First-principles data

PBEsol run on tetragonal CsRbFeH₄ [No. 119] finished: density of states within about 0.4 eV of the Fermi level = 0.762 states/eV per atom, spin polarisation near the Fermi level = -96.45 %, largest spin moment on one atom = 1.947 μB, energy of mixing from Cs2FeH4 and Rb2FeH4 in the I4/mmm structure = 4.848 meV/atom
rev-vdW-DF2 run on orthorhombic Hf₃AlN [No. 63] finished: density of states within about 0.4 eV of the Fermi level = 0.510 states/eV per atom
r2SCAN+SOC run on ZnGaSnSb3 [Imm2], neutral Sb-on-Sn antisite, 30-atom cell finished: density of states within about 0.4 eV of the Fermi level = 0.123 states/eV per atom
HSE06 run on tetragonal Sr₂Pd₄PSb₃ [No. 115] finished: density of states within about 0.4 eV of the Fermi level = 0.402 states/eV per atom
r²SCAN run on Ti2Ru [P4/mmm] finished: density of states within about 0.4 eV of the Fermi level = 0.778 states/eV per atom
rev-vdW-DF2 run on triclinic TaMo₁₁Ir₄ [No. 1], far pair finished: density of states within about 0.4 eV of the Fermi level = 1.026 states/eV per atom
PBEsol run on epsilon-Ti₂N [No. 136], vanadium dopant on a titanium site, 12.5% V finished: density of states within about 0.4 eV of the Fermi level = 0.517 states/eV per atom
MS0 run on La3HfSb5 [P63/mcm] finished: density of states within about 0.4 eV of the Fermi level = 0.291 states/eV per atom